Computed values

Calculations on W (wolfram) in Im-3m (isotropic in-plane tensile strain, (111) orientation, out-of-plane lattice spacing optimized) with r²SCAN yield a distance between the W-W neighbours that the load stretches most (at 0% biaxial strain) of 2.743 Å, a distance between the W-W neighbours that the load stretches most (at 0.8% biaxial strain) of 2.760 Å, a distance between the W-W neighbours that the load stretches most (at 2% biaxial strain) of 2.787 Å, a distance between the W-W neighbours that the load stretches most (at 4% biaxial strain) of 2.832 Å, a distance between the W-W neighbours that the load stretches most (at 6% biaxial strain) of 2.879 Å and a distance between the W-W neighbours that the load stretches most (at 8% biaxial strain) of 2.926 Å.